First-principles data

r2SCAN gives Pd4S (space group P-421c) (+3.6% uniaxial strain along [100], other dimensions held) a lowest zone-centre optic mode frequency (negative when imaginary) of 48.01 cm-1.
SevenNet-0 (machine-learned potential) gives Ca2TlIO6 (space group R3) an enthalpy of formation of -1.62 eV per atom.
r2SCAN predicts that SrBaPF (space group P4/nmm) has an enthalpy of formation of -2.22 eV per atom.
SevenNet-l3i5 (machine-learned potential) gives CdZnSr4P2As2 (space group Pm) an enthalpy of formation of -0.91 eV per atom.